Calculated properties

According to LDA, a Si_{Al} center (12-fold site) in CoAl₄ (space group #139) (1/36 substitution) (remark: doubtful: it includes the strain energy of another functional's geometry) has a substitution energy of 0.4 eV. According to HSE06, the (110) facet of CdSn₃Se₄ (space group #123) (film thickness 5.9 Å) has a computed smallest direct gap of 1.341 eV. At the HSE06 level, a neutral Ru-on-Al antisite (8-fold site) in RuFe2Al3 (space group P4/mmm) (24-atom cell) shows a density of states within about 0.4 eV of the Fermi level of 0.310 states/eV per atom, a spin polarisation near the Fermi level of -23.11 %, a net spin moment of the cell of 21.95 μB and a largest spin moment on one atom of 2.752 μB. At the PBEsol level, a (100) film of Ti2PtNi2 (about 10 Å thick (on the ordered crystal's own axes), with Fe for the outermost Ni) shows a magnetic moment of 0.3 μB/atom. According to PET-OMAD-S (machine-learned potential), Ba2In5Al2Ga (space group P-4m2) has a bulk modulus of 43 GPa. According to r2SCAN, BaCa₃Rh₈In₄ (space group #166) has a density of 6.774 g/cm³, a mean distance to the nearest neighbour of 2.700 Å, a lattice constant a of 9.232 Å, a lattice constant c of 15.35 Å, a mean distance from Ba to its 2 nearest neighbours of 2.942 Å and a mean distance from Ca to its 2 nearest neighbours of 2.737 Å. At the r2SCAN+rVV10 level, a Mn_{Ti} center in LN-type zinc metatitanate (1/8 substitution) shows a substitution energy of 4.1 eV. At the PBEsol level, the (11-20) facet of Sc₄PtAu₂Zn (space group #166) (film thickness 7.0 Å) shows a work function of 3.7 eV. According to MACE-MPA-0 (machine-learned potential), a neutral V_{Al} center in Ta₂Co₂AlSb (space group #122) (24-site supercell, all Δμ = 0 relative to the elemental phases) has a formation energy of 3.5 eV. According to PBEsol, SrV₂O₆ (strontium metavanadate) (space group #12) has a mean electronic relative permittivity of 5.180 and a long-wavelength refractive index (mean over directions) of 2.276. According to MS0, Nb₂MoWO₁₀ (space group #115) has a formation energy of -2.4 eV/atom. At the SG4 level, SnP₂ (space group #205) shows a density of states within about 0.4 eV of the Fermi level of 0.243 states/eV per atom. At the r2SCAN level, an Au_{Si} center in Mn5Si3-type Y₅Si₃ (1/12 substitution) shows a density of states within about 0.4 eV of the Fermi level of 0.637 states/eV per atom. According to optB88-vdW, a neutral V_{Ir} center in Sc₂IrCu (space group #123) (32 atoms per supercell) has a density of states within about 0.4 eV of the Fermi level of 0.690 states/eV per atom. At the PBEsol level, the (100) facet of GaAl₄As₄Sb (space group #119) (film thickness 4.1 Å) shows a computed smallest direct gap of 1.285 eV. According to r2SCAN, a neutral V_{Ge} center in Ca₂GeP₂ (space group #36) (30-site supercell, all Δμ = 0 relative to the elemental phases) has a formation energy of 1.3 eV.